According to DD-RSH-CAM with spin-orbit coupling, Ga2GeO5 (P-1) has a calculated difference between the lowest direct and fundamental band gaps (E_dir − E_g) in DD-RSH-CAM of 0.07 eV.
According to DD-RSH-CAM with spin-orbit coupling, orthorhombic InVO4 has a calculated difference between the lowest direct and fundamental band gaps (E_dir − E_g) in DD-RSH-CAM of 0.00 eV.
At the DD-RSH-CAM with spin-orbit coupling level, BaSiN2 (Cmce) shows a calculated difference between the lowest direct and fundamental band gaps (E_dir − E_g) in DD-RSH-CAM of 0.16 eV.
According to DD-RSH-CAM with spin-orbit coupling, Pb6GeO8 (P63mc) has a calculated difference between the lowest direct and fundamental band gaps (E_dir − E_g) in DD-RSH-CAM of 0.00 eV.
At the DD-RSH-CAM with spin-orbit coupling level, ordered Mg0.25Cd0.75Te (P-43m) shows a calculated difference between the lowest direct and fundamental band gaps (E_dir − E_g) in DD-RSH-CAM of 0.00 eV.
According to DD-RSH-CAM with spin-orbit coupling, alpha-Rh2O3 has a calculated difference between the lowest direct and fundamental band gaps (E_dir − E_g) in DD-RSH-CAM of 0.18 eV.
According to DD-RSH-CAM with spin-orbit coupling, Ga4SiO8 (C2/m) has a calculated difference between the lowest direct and fundamental band gaps (E_dir − E_g) in DD-RSH-CAM of 0.02 eV.
According to DD-RSH-CAM with spin-orbit coupling, chalcopyrite ZnSnAs2 has a calculated difference between the lowest direct and fundamental band gaps (E_dir − E_g) in DD-RSH-CAM of 0.00 eV.